First-principles data

LDA run on trigonal MoVSn₂S₈ in P3m1, point defect Te_S (site 2 of 8), 1 out of 32 (remark: doubtful: the average over energy may be far from the value at the Fermi level itself, and can even change the other way) finished: spin polarisation of the electronic states near the Fermi level = -9.31 %
BEEF-vdW run on orthorhombic Co₅Cu₂ (100) surface in Immm, 6.2 Å thick film (remark: doubtful) finished: spin polarisation of the electronic states near the Fermi level = -73.71 %
PBEsol run on tetragonal Ca₆VO₈ in I4/mmm, point defect v_O⁰ (5-fold site), 30-atom supercell finished: spin polarisation of the electronic states near the Fermi level = 94.37 %, net magnetic moment of the simulation cell (spin only) = 4 μB, maximum spin magnetic moment on a single atom = 1.310 μB
r2SCAN+rVV10 run on cubic ScVF₆ in Fm3̄m (remark: doubtful: the run may have ended in a false, metastable or unconverged electronic or spin state) finished: spin polarisation of the electronic states near the Fermi level = 100 %
mBEEF run on tetragonal Mg₂TiAu₃ (110) surface in P4/mmm, 8.9 Å thick film (remark: doubtful) finished: spin polarisation of the electronic states near the Fermi level = 10.30 %
r2SCAN run on AlB2-type hafnium diboride, point defect Fe_Hf, 1 out of 8 finished: spin polarisation of the electronic states near the Fermi level = -4.84 %
r2SCAN run on tetragonal TaV₃Cr₂Co₂ in I4mm (remark: doubtful) finished: spin polarisation of the electronic states near the Fermi level = 68.00 %, maximum spin magnetic moment on a single atom = 1.312 μB, mixing energy relative to Ta₂CrCo and V₂CrCo in the P4/mmm structure = 0.306 meV atom⁻¹
HSE06 run on cubic perovskite strontium ferrate(IV) in Pm3̄m, point defect Al_Fe, 1 out of 8 (remark: doubtful) finished: spin polarisation of the electronic states near the Fermi level = 97.54 %
PBEsol run on tetragonal CoPt₂Pd (110) surface in P4/mmm, 3.8 Å thick film (remark: doubtful) finished: spin polarisation of the electronic states near the Fermi level = -38.31 %
LDA run on CoAl5 in P-3m1, (11-20) surface, 8.4 Å film finished: spin polarisation of the electronic states near the Fermi level = -22.91 %, maximum spin magnetic moment on a single atom = 0.697 μB
HISS run on MnB₄ (manganese tetraboride), film, in (010) orientation,, ≈11 Å thick, B → Ga substitution at the outermost B sites finished: spin polarisation of the electronic states near the Fermi level = -32.48 %, maximum spin magnetic moment on a single atom = 1.264 μB
PBEsol run on L21 MnCo₂Al finished: spin polarisation of the electronic states near the Fermi level = 68.58 %, maximum spin magnetic moment on a single atom = 2.588 μB
MS-PBEl run on cubic perovskite strontium nickelate finished: spin polarisation of the electronic states near the Fermi level = -17.68 %
r2SCAN+rVV10 run on Na4TcO5 in I4, Mn substituting for Na, 1 in 12 finished: spin polarisation of the electronic states near the Fermi level = 98.41 %, net magnetic moment of the simulation cell (spin only) = 1 μB, maximum spin magnetic moment on a single atom = 3.342 μB
r2SCAN run on tetragonal Ti₂WMn₃ in P4/mmm finished: spin polarisation of the electronic states near the Fermi level = -44.59 %, maximum spin magnetic moment on a single atom = 1.496 μB
r2SCAN run on B1 tantalum carbide, point defect Fe_Ta, 1 out of 16 finished: spin polarisation of the electronic states near the Fermi level = -1.29 %